We ran r2SCAN+rVV10 on wurtzite Al0.75Sc0.25N co-doped with Ca (2.08% of cation sites) and Hf (2.08% of cation sites) (zero pressure, single Al34Sc12HfCaN48 SQS realization, uniform (no nucleation or domain walls) switching through the layered hexagonal structure) (remark: this method missed its lab check; real films switch at far lower fields) and found that its intrinsic coercive field from max. dE/dP along the path, forward switching is 16.9 MV/cm and its theoretical intrinsic coercivity from the steepest slope of the polarization-reversal path, backward is 15.7 MV/cm.

When HfO2:Ca (Pca2₁, 3.12% cation-site substitution, 1.56% of O sites vacant for charge balance) (ε = +1% (biaxial), (001) film, Hf31CaO63 SQS supercell, uniform P reversal, oxygen moving across the cation planes via a Pbcm structure) is calculated with r2SCAN+rVV10 (remark: this method missed its lab check; real films switch at far lower fields), the intrinsic coercive field from max. dE/dP along the path, forward switching is 18.1 MV/cm and the theoretical intrinsic coercivity from the steepest slope of the polarization-reversal path, backward is 18.0 MV/cm.

When polar orthorhombic ZrO2 whose cation sites are 3.12% Ga and 3.12% Sc, with 1.56% of the O sites vacant to compensate (all stresses relaxed to zero, one SQS model Zr30GaScO63, homogeneous (not domain-wall) switching with polar and spacer layers swapped) is calculated with PBEsol (remark: the same calculation in r2SCAN+rVV10 missed its lab check; real films switch at far lower fields), the intrinsic coercive field from max. dE/dP along the path, forward switching is 6.9 MV/cm and the theoretical intrinsic coercivity from the steepest slope of the polarization-reversal path, backward is 5.6 MV/cm.

We ran r2SCAN+rVV10 on Hf0.5Zr0.5O2:Ca (Pca2₁, 6.25% cation-site substitution, 3.12% of O sites vacant for charge balance) (zero external stress, single Hf15Zr15Ca2O62 SQS cell, concerted ferroelectric switching by O migration across the cation layers via Pbcm) (remark: this method missed its lab check; real films switch at far lower fields) and found that its intrinsic coercive field from max. dE/dP along the path, forward switching is 17.8 MV/cm and its theoretical intrinsic coercivity from the steepest slope of the polarization-reversal path, backward is 17.9 MV/cm.